Computed values

crystal; space group; theory; result
CaCN2 (calcium cyanamide); R-3m; r²SCAN; "G-modulus 19 GPa; tensile modulus 53 GPa"
ZrCoGa; P-62m; r²SCAN, quasi-harmonic to first order; "r2SCAN-calculated average linear thermal expansivity at T = 300 K 10.04 10⁻⁶/K; mean linear CTE (300–1000 K, r2SCAN) 10.6 10⁻⁶/K; r2SCAN-calculated mean Grüneisen constant at 300 K 1.67; thermal pressure coefficient αK_T at 300 K calculated with r²SCAN 4.25 MPa/K"
Na2AuP; Cmcm; AMSET without the carriers' screening of phonons (r²SCAN's bands fitted to HSE06's, with spin-orbit coupling); "AMSET hole drift mobility at T = 600 K 11 cm²/Vs; (S²σ)_max for hole doping (AMSET, T = 600 K) 14.0 μW/(cm K²); AMSET-predicted Seebeck coefficient α at n_h = 10¹⁹ cm⁻³ and T = 600 K 428 uV/K; figure of merit zT at 600 K and optimal hole doping, using an assumed value of κ_l 0.54; μ_h (AMSET, 600 K, second-best axis) 7 cm²/Vs; hole POP scattering rate at 600 K (undoped crystal) 201.3 per ps"
CaGa2Te4; I422; r²SCAN+rVV10; "G-modulus 17 GPa; tensile modulus 43 GPa"